| Compound | Case | Method | Remark | Molecular ΔE<sub>ads</sub> (negative for binding) [eV] |
|---|---|---|---|---|
| bare copper(111) | tetrakis(dimethylamido)hafnium adsorbed on a full inhibitor layer of diethyl sulfide (bound by Et2S → C4H9S* + ½ H2; 2.7 per nm²), less one molecule per cell,, 1.48 nm² of surface per supercell | optB88-vdW//r2SCAN+rVV10 | not checked against measurements | -1.19 |